Calculated properties

Formula & Symmetry & Case & Functional & Electron affinity [eV] & experiment \\
\hline
cassiterite (SnO2) & - & (100)-oriented surface, 9.6 Å thin film & PBE+D3(BJ) & 6.55 & SnO2 (P42/mnm): electron affinity = 4.9 eV \\
AlGaNP & P3m1 & (11-20)-oriented surface, 5.3 Å thin film & hybrid DFT (HSE06) & 3.95 & - \\
SiGe3 & R3m & (11-20) surface, 8.0 Å film, hydrogen-capped & DFT (PBE) & 3.43 & - \\
tetragonal GeO2 & - & (100)-oriented surface, 20.1 Å thin film & revPBE & 6.54 & - \\